First-principles data

compound; symmetry; case; theory; remark; result
CaZn2O3; Immm, orthorhombic; pressure: 20 GPa; B3LYP; -; calculated direct band gap 4.554 eV
Mg2Y3Ga; P-3m1, trigonal; -; DFT (PBEsol); -; B0 52 GPa
Cu2MnGeS4; I-42m; -; DFT (PBEsol); -; volume 18.5 A^3/atom
HgCdSTe; R3m; +2% biaxial strain in the (0001) plane; SG4; without LO-TO splitting; top zone-centre optical mode 255 cm-1
Hf3PtS4Te4; R3m, rhombohedral; -; DFT (r2SCAN); doubtful: the gap is so narrow that the bands may be crossed or inverted; calculated direct band gap 0.552 eV
CoPtNi3Al5; I4mm; +1.5% biaxial strain in the (001) plane; DFT (PBEsol); -; "near-Fermi-level density of states (DOS, window half-width ≈ 0.4 eV) 0.518 states/eV per atom; ΔE vs. the undeformed cell 1.458 meV atom⁻¹; mean in-plane stress σ∥ (positive = tensile) 1.193 GPa"
ordered Ba0.5Ca0.5HgAs; P-3m1, trigonal; -; DFT (PBEsol); -; E_f -0.65 eV/atom
BaSrPb2Se4; P2/m; -; DFT (PBEsol); -; calculated energy band gap 1.36 eV
NbVMo4; P21/m, monoclinic; under biaxial strain of +1.2% in the (001) plane; DFT (r2SCAN); -; "lattice parameter a 2.766 angstrom; lattice constant b 4.491 angstrom; unit-cell parameter c 15.23 angstrom; crystal density 9.266 g/cm3; mean NN distance 2.662 angstrom; shortest bond length from Nb to its first coordination sphere 2.750 angstrom"
Mn6GaGe; P4/mmm, tetragonal; under biaxial strain of +1% in the (100) plane; hybrid DFT (HSE06); -; total magnetic moment per atom 1.01 μ_B/atom
SrPbSn2O6; I-42m, tetragonal; under biaxial strain of +1.5% in the (100) plane; DFT (PBEsol); -; calculated direct band gap 1.852 eV
Ti2CoRuSi2; R3m, rhombohedral; -; hybrid DFT (HSE06); -; calculated energy band gap 0.00 eV
Ag2ZnSiO4; C2/m, monoclinic; -; DFT (r2SCAN); -; E_f -1.54 eV/atom
C6H5FN2; P-1, triclinic; -; DFT (LDA); -; E_f -0.26 eV/atom
FeCoIn; P3m1, trigonal; -; DFT (PBEsol); -; E_f 0.15 eV/atom
CdMnO3; I4/mcm, tetragonal; -; optPBE-vdW; not the ground state; "near-Fermi-level density of states (DOS, window half-width ≈ 0.2 eV) 0.086 states/eV per atom; spin polarization near EF 87.96 %; max. atomic spin moment ms 2.685 μB"
ZrVS2Se2; P-6m2, hexagonal; -; hybrid DFT (HSE06); doubtful: it includes the strain energy of another functional's geometry; E_f -1.06 eV/atom
KFeSe2; C2/c, monoclinic; under biaxial strain of -0.75% in the (001) plane; hybrid DFT (HSE06); doubtful: the k-points may have missed a band edge, or a crossing of bands; calculated energy band gap 2.01 eV
CdGeGa2O5; P3m1, trigonal; -; rev-vdW-DF2; -; calculated direct band gap 1.218 eV
SiC2N4; Pn-3m, cubic; -; B1WC; -; calculated direct band gap 5.614 eV
InPbSb; P63mc; -; DFT (LDA); -; near-Fermi-level density of states (DOS, window half-width ≈ 0.2 eV) 0.407 states/eV per atom
La2Ag3Au; Pmm2, orthorhombic; -; BEEF-vdW; -; volume 25.5 A^3/atom
C8H8N2S2; C2/c; at 3 GPa; TASK; doubtful; mh* (harmonic average over directions) 1.772 m_0
NbCr3C4; Pm-3m, cubic; under biaxial strain of -3% in the (001) plane; PBEsol+DMFT; -; "maximum long-time d-shell magnetic moment in the paramagnetic phase 0.683 μB; largest unscreened (instantaneous) d-shell local moment 2.000 μB; m*/m_band 1.654"
MnIn12; Im-3; -; DFT (r2SCAN); -; total magnetic moment per atom 0.30 μ_B/atom
ZnLa2PbO6; R-3, rhombohedral; -; MACE-MPA-0 (machine-learned potential); without LO-TO splitting; top zone-centre optical mode 564 cm-1
MnPd4; P-1; -; DFT (PBEsol); -; calculated energy band gap 0.00 eV
manganese tetraboride; Immm, orthorhombic; under biaxial strain of +1% in the (001) plane; OFR2; -; "near-Fermi-level density of states (DOS, window half-width ≈ 0.2 eV) 0.120 states/eV per atom; spin polarization near EF -21.65 %; max. atomic spin moment ms 0.628 μB"
Sc4SeS3; Cmmm; -; PET-OMAD-S (machine-learned potential); -; E_f -1.95 eV/atom
Ta3Pd; Pm-3n, cubic; -; hybrid DFT (HSE06); -; "near-Fermi-level density of states (DOS, window half-width ≈ 0.2 eV) 0.772 states/eV per atom; G_Hill 99.52 GPa; modulus of elasticity (Hill average) 259.7 GPa; elastic stiffness c11 437.7 GPa; elastic stiffness c12 114.2 GPa; elastic stiffness c44 71.12 GPa"
ordered Cd0.6Mg0.4Te; R3m, rhombohedral; under biaxial strain of +2.4% in the (0001) plane; LAK; -; conduction-band effective mass 0.14 m_0
FePd2Se2; Ibam, orthorhombic; under uniaxial strain of -1.6% in the [010] direction; PET-OMat-S (machine-learned potential); -; "ΔE vs. the undeformed cell 1.465 meV atom⁻¹; uniaxial stress (tension positive) -1.820 GPa"